DFT results

At the HSE06 level, a (103)-oriented SCBO surface [I-42m] (terminated by O over Cu, from the bulk band edges) shows a VBM depth below vacuum of 5.75 eV.
At the r²SCAN+rVV10 level, a (11-2)-oriented Ag2CdSnSe3S surface [Cm] (terminated by Ag over S and, on the other side, terminated by Se over Sn, Se and Ag) shows an averaged surface energy E_surf of 0.48 J m⁻² and a mean tensile surface stress τ (in-plane average) of 0.4 N/m.
According to r²SCAN+rVV10, InCrS3 [P2_1/m] has a calculated Eg (monolayer) of 1.52 eV and a calculated monolayer direct band gap of 1.75 eV.
According to r²SCAN+rVV10, the (010) surface of PdN2Se [Cmcm] (ending in 2 N over 2 N) has a work function of 5.23 eV.
At the r2SCAN level, Mg-site B next to Mg-site Ga (B(Mg)–Ga(Mg)) in B1 magnesium oxide (remark: B_Mg–Ga_Mg(-2) has rearranged away from the named sites; B_Mg–Ga_Mg(-3) has rearranged away from the named sites; the host may rearrange around B_Mg–Ga_Mg(-3); some electrons of B_Mg–Ga_Mg(-3) may be the host's own) shows a (3−/2−) thermodynamic transition level above the valence band edge of 5.67 eV.
At the r2SCAN level, As in dilute solid solution in AuCu3-type YTl3 [Pm-3m] (remark: it replaces Tl; with a chemical potential of -0.07 eV for the replaced atom) shows a heat of solution ΔH_sol from the pure element of -0.66 eV.
At the r2SCAN level, a neutral N vacancy in La2RuAgN [P4/mmm] (N-rich) shows a formation enthalpy of 3.87 eV.
At the HSE06 level, interstitial H in akimotoite (MgSiO3) [R-3] shows a (−/+) thermodynamic transition level above the valence band edge of 5.93 eV and a (−/+) thermodynamic transition level below the conduction band edge of 2.21 eV.
According to r²SCAN+rVV10 with HSE06 band edges, an interstitial H atom (H(i)) in Cu2MgSiTe3S [Cm] (in the growth that favours it most) has a defect formation energy at the valence band maximum (q = +1) of 1.17 eV and a defect formation energy at the valence band maximum (q = -1) of 2.09 eV.
At the HSE06 level, a (010)-oriented SrYBS4 surface [P2_1/m] (terminated by S over SrYBS2, from the bulk band edges) shows an electron affinity of 3.57 eV.
According to r2SCAN, an O vacancy defect (Vac(O)) in ceria (CeO2) (remark: a lower state of v_O(0) may be missing; a lower state of v_O(+1) may be missing) has a (0/+) thermodynamic transition level above the valence band edge of 2.18 eV.
According to r2SCAN, a (011)-oriented SrMg5Ga2 surface [Immm] (terminated by half a plane of Sr over Mg) has an average surface stress (fxx + fyy)/2 (positive in tension) of 0.2 N/m.
At the HSE06 level, a (10-2)-oriented C4H6Mn2O6 surface [P2_1/c] (terminated by H over O, from the bulk band edges) shows a VBM depth below vacuum of 5.83 eV.
According to r2SCAN, a (001)-oriented calcium metatantalate surface [C2/m] (terminated by half a plane of Ca over O) has a γ_surf of 1.00 J m⁻².
At the r²SCAN+rVV10 with HSE06 band edges level, an interstitial H atom (H(i)) in Ag3NbS4 [P-43m] shows a no. of unpaired electrons for defect charge +1 of 0.00, a no. of unpaired electrons for defect charge 0 of 1 and a no. of unpaired electrons for defect charge -1 of 0.00.
According to HSE06, Sn on Hf's site next to a vacancy of O in monoclinic HfO2 [P21/c] has a (0/2+) thermodynamic transition level above the valence band edge of 3.02 eV, a (0/2+) thermodynamic transition level below the conduction band edge of 2.67 eV, a (−/0) thermodynamic transition level above the valence band edge of 4.67 eV, a (−/0) thermodynamic transition level below the conduction band edge of 1.02 eV, a (2−/−) thermodynamic transition level above the valence band edge of 5.07 eV and a (2−/−) thermodynamic transition level below the conduction band edge of 0.61 eV.